Computed values

| crystal | symmetry | method | net magnetization [μB/atom] |
|---|---|---|---|
| Zr2N2Po | P21/c | r²SCAN | 0.00 |